Computed values

A missing P atom in zinc-blende gallium phosphide (net spin 0 μB at charge +3 and 1 μB at charge +2) was studied in HSE (remark: one charge is never the lowest (negative U)), where its transition level above valence band (+3/+2) equals 0.26 eV and its transition level below conduction band (+3/+2) equals 2.00 eV. Within r²SCAN, a S-for-N substitution adjacent to a N self-interstitial in wurtzite gallium nitride [P6₃mc] (in its lowest form at each charge) (remark: the pair may not be bound; not checked against measurements) is found to have a transition level above valence band (+1/0) of 0.62 eV, a pressure coefficient of the transition level's height above the valence band (+1/0) of -3 meV/GPa and a pressure coefficient of the transition level's depth below the conduction band (+1/0) of 38 meV/GPa. Within HSE, Au on Al's site in α-Al2O3 [R-3c] (net spin 1 μB at charge -1 and 0 μB at charge -2) is found to have a transition level above valence band (-1/-2) of 4.11 eV and a transition level below conduction band (-1/-2) of 4.00 eV. interstitial oxygen in amorphous InGaZnO₄ quenched at 270 K/ps (at a site where it rests at charge 0 as a peroxide ion, with O bonded to Zn at 2.00 Å, In at 2.09 Å, and O bonded to In at 2.12 Å, Zn at 2.27 Å, Zn at 2.32 Å) was studied in r²SCAN (remark: a learned potential made the glass; not checked against measurements, and a related check on crystals missed; one site in one model; includes a lasting rearrangement of the glass; the holes would rather be in the valence band), where its transition level above valence band (0/-2) equals -0.01 eV. Within r²SCAN, antisite C on the Si sublattice adjacent to a C self-interstitial in 4H-silicon carbide [P6₃mc] (in its lowest form at each charge) (remark: the spin is unsure; not checked against measurements) is found to have a transition level above valence band (+1/0) of 1.21 eV, a pressure coefficient of the transition level's height above the valence band (+1/0) of 4 meV/GPa and a pressure coefficient of the transition level's depth below the conduction band (+1/0) of -1 meV/GPa. Within HSE, a Mg-for-Zr substitution in monoclinic zirconia [P2₁/c] (net spin 0 μB at charge 0 and 1 μB at charge -1) (remark: one charge is never the lowest (negative U)) is found to have a transition level above valence band (0/-1) of 1.74 eV and a transition level below conduction band (0/-1) of 3.55 eV. A Ba-for-La substitution in hexagonal lanthanum oxide [P3̄m1] was studied in DD-RSH-CAM (remark: r2SCAN misplaces the host's 4f levels; the host's gap may be too wide; this method missed its lab check), where its transition level above valence band (+1/-1) equals 1.87 eV and its transition level below conduction band (+1/-1) equals 4.36 eV. an isolated Ti adatom on a freestanding 2H-phase WSe₂ monolayer biaxially stretched by 4% was studied in r2SCAN+rVV10+SOC (remark: depends on the cell's size; the same atoms are lower as another defect; such values missed their lab check), where its transition level above valence band (0/-1) equals 1.17 eV, its transition level below conduction band (0/-1) equals -0.20 eV and its transition level relative to the vacuum level (0/-1) equals -4.10 eV. Within HSE, 2H-MoTe₂ (monolayer, free-standing), defect: NO_Te (remark: a charge is only barely stable; such values missed their lab check) is found to have a transition level above valence band (+1/0) of 0.12 eV, a transition level below conduction band (+1/0) of 1.45 eV and a transition level relative to the vacuum level (+1/0) of -5.10 eV. A Mn-for-Mg substitution in MgZnO₂ [Pmc2₁] (an ordered alloy) was studied in HSE (remark: less sure for a partly filled d or f shell; the host's gap may be too narrow; this method missed its lab check), where its transition level above valence band (+2/+1) equals 0.58 eV, its transition level below conduction band (+2/+1) equals 3.28 eV, its transition level above valence band (+1/0) equals 1.67 eV and its transition level below conduction band (+1/0) equals 2.20 eV. Within G0W0 from r2SCAN + r2SCAN relaxation energies, a Bi-for-Ga substitution in luzonite-type Ga₃AlAs₄ (an ordered alloy) (remark: spin-orbit coupling matters here, and is left out; a charge may not be stable; not converged with the cell's size; not checked against measurements) is found to have a transition level above valence band (+2/+1) of 0.42 eV. Au on Ge's site in α-quartz GeO2 [P3121] was studied in r2SCAN with HSE06 band edges (remark: not converged with the cell's size; spin-orbit coupling matters here, and is left out; less sure for a partly filled d or f shell; an unsure finite-size correction; a charge may not be stable; the host's gap may be too narrow), where its transition level above valence band (+3/+2) equals 1.23 eV and its transition level below conduction band (+3/+2) equals 4.26 eV. A Ti-for-Hf substitution adjacent to the Li interstitial in monoclinic hafnium oxide [P2₁/c] (in its lowest form at each charge) was studied in HSE (remark: not checked against measurements), where its transition level above valence band (0/-1) equals 4.88 eV, its pressure coefficient of the transition level's height above the valence band (0/-1) equals 23 meV/GPa and its pressure coefficient of the transition level's depth below the conduction band (0/-1) equals -22 meV/GPa. A Ga-for-Ti substitution in rutile (titanium dioxide) was studied in HSE (remark: the host's gap is unsure; not checked against measurements), where its transition level above valence band (+1/-1) equals 0.56 eV. Pt on Hf's site in HfZrO4 [P21] (an ordered alloy) was studied in r2SCAN with HSE06 band edges + a polaron self-interaction correction (remark: spin-orbit coupling matters here, and is left out; less sure for a partly filled d or f shell; the host's gap may be too narrow), where its transition level above valence band (+1/0) equals 1.26 eV and its transition level below conduction band (+1/0) equals 4.45 eV. Zn on Hf's site in free-standing monolayer 1T-HfS2 was studied in r2SCAN+rVV10+SOC (remark: one charge is never the lowest in HSE06 (negative U); such values missed their lab check), where its transition level above valence band (+2/+1) equals 0.10 eV, its transition level below conduction band (+2/+1) equals 1.46 eV, its transition level relative to the vacuum level (+2/+1) equals -6.54 eV, its transition level above valence band (+1/0) equals -0.25 eV, its transition level below conduction band (+1/0) equals 1.82 eV and its transition level relative to the vacuum level (+1/0) equals -6.89 eV.